Computed values

SevenNet-l3i5 (machine-learned potential) gives SrZrPb₂O₇ (space group C2) a formation enthalpy of -1.85 eV atom⁻¹.

r²SCAN+D3(BJ) predicts that GaSe (space group C2/m) has a density ρ of 5.018 g/cm3, an average distance from each atom to its closest neighbor of 2.441 Å and a mean nearest-neighbour (NN) distance of selenium for a coordination number of 3 of 2.458 Å. Experimentally, GaSe (phase not stated) has a density of 5.03 g/cm³ (298 K).

r²SCAN gives TiWTaC₃ (space group P3m1) a V/N of 10.5 Å³ per atom.

PBEsol predicts that CsLi2As (space group R-3m) has an elastic modulus C13 of 0.50 GPa, an elastic modulus C33 of 38.84 GPa, an elastic modulus C44 of 4.74 GPa and a polycrystalline Poisson's ratio ν (Hill average) of 0.226.

r²SCAN predicts that Li₂PbO₃ (space group C2/c) (remark: without LO-TO splitting) has a highest Γ-point phonon frequency of 575 1/cm.

r²SCAN+SOC gives BaSrCa₄La₂Ni₂ (space group I4/mmm) a DOS within ~0.4 eV of E_F of 0.874 states/eV per atom.

PBEsol gives Ti₂MoAl (space group P4₂/mmc) a DOS within ~0.2 eV of E_F of 1.392 states/eV per atom, a VRH shear modulus G of 41.86 GPa, a Young's modulus E in the Hill approximation of 115.1 GPa, an elastic modulus C11 of 206.6 GPa, an elastic modulus C12 of 150.0 GPa and an elastic modulus C13 of 90.11 GPa.

r²SCAN gives Ni3S (space group Cmcm) (+1.5% biaxial strain in the (001) plane) a DOS within ~0.2 eV of E_F of 0.874 states/eV per atom, an E_strain of 3.267 meV per atom and an average of the two in-plane principal stresses (tension taken as positive) of 2.912 GPa.

PBEsol gives Ca₃Zn₂Ga (space group P4/mmm) a lattice parameter a of 3.619 Å, a lattice constant c of 10.80 Å, a density ρ of 3.767 g/cm3, an average distance from each atom to its closest neighbor of 3.119 Å and a mean nearest-neighbour (NN) distance of calcium for a coordination number of 8 of 3.128 Å.

WC predicts that BaInGe (space group P3m1) has a DOS within ~0.2 eV of E_F of 0.485 states/eV per atom and a mean magnitude of the group velocity on the Fermi surface of 5.298 10⁵ m/s.

N12 predicts that Ga₃Al₂P₃As₂ (space group Imm2) has a formation enthalpy of -0.41 eV atom⁻¹.

r²SCAN predicts that HfTiPd (space group P4/nmm) has a V/N of 17.6 Å³ per atom.

SOGGA11 predicts that Mg2SeTe (space group R-3m) (+0.5% uniaxial strain along [1-100]) (remark: without LO-TO splitting) has a highest Γ-point phonon frequency of 314 1/cm.

PET-OMAD-S (machine-learned potential) gives Pt₂SeS (space group Fmmm) (remark: doubtful: the cell and its end members may not have kept one structure) an enthalpy of mixing ΔH_mix from the P42/mmc end members PtS and PtSe of 20.23 meV per atom.

r²SCAN predicts that RbKPb₂S₃ (space group Cm) (remark: doubtful: the cell and its end members may not have kept one structure) has an enthalpy of mixing ΔH_mix from the C2/m end members K₂Pb₂S₃ and Rb₂Pb₂S₃ of -0.123 meV per atom.

HSE06 predicts that LiScC (space group F4̄3m) has a m_e* of 0.68 m_e.

DD-r²SCANH predicts that ZnSnTeO₆ (space group P312) has a calculated minimum vertical band gap of 4.578 eV.

HSE06 predicts that PbTiF₆ (space group Fm3̄m) has a calculated minimum vertical band gap of 5.414 eV.

PBEsol0+SOC predicts that Hg₅S₂Se₃ (space group R3m) has a V/N of 26.6 Å³ per atom.

r²SCAN gives Cd₂SnO₄ (space group Imma) (on the lattice of Mg2SnO4) an average distance from each atom to its closest neighbor of 2.010 Å and an average Cd-site bond length (first coordination sphere) of 2.104 Å.

HSE06 predicts that WMo₅C₆ (space group P6̄m2) has a calculated band gap of 0.00 eV.

HSE06 predicts that TiCo2ZnGe2 (space group P-3m1) has a calculated band gap of 0.00 eV.

PET-OMAD-S (machine-learned potential) predicts that BeAg2GeTe3Se (space group P1) (remark: without LO-TO splitting) has a highest Γ-point phonon frequency of 464 1/cm.

PET-OMat-S (machine-learned potential) gives Hg₃SSe₂ (space group I4̄m2) a VRH shear modulus G of 15.14 GPa, a Young's modulus E in the Hill approximation of 40.63 GPa, an elastic modulus C11 of 69.04 GPa, an elastic modulus C12 of 22.13 GPa, an elastic modulus C13 of 37.57 GPa and an elastic modulus C33 of 53.43 GPa.

PET-OMAD-S (machine-learned potential) predicts that TiIrGe (space group P6₃/mmc) (remark: without LO-TO splitting) has a highest Γ-point phonon frequency of 294 1/cm.

LDA gives W₂Cu (space group Fmmm) a frequency of the lowest Γ-point optical mode (negative values denote imaginary frequencies) of 81.38 1/cm.

PBEsol gives Be₂CdZn₂S₅ (space group R3m) (+3% biaxial strain in the (11-20) plane) a V/N of 18.8 Å³ per atom.

PBEsol gives Mg5SSeTe3 (space group R3m) (+1.6% uniaxial strain along [0001]) a static relative permittivity of 8.0.

HSE06 gives TiPdIn (space group P63/mmc) a V/N of 17.2 Å³ per atom.

PBEsol gives Ti₂N (space group P3̄m1) a DOS within ~0.2 eV of E_F of 1.079 states/eV per atom and a mean magnitude of the group velocity on the Fermi surface of 2.101 10⁵ m/s.

r²SCAN gives Al₂CO (space group P4̄m2) a formation enthalpy of -1.47 eV atom⁻¹.

PBEsol gives Ni₅Au (space group P4/mmm) (remark: without LO-TO splitting) a highest Γ-point phonon frequency of 280 1/cm.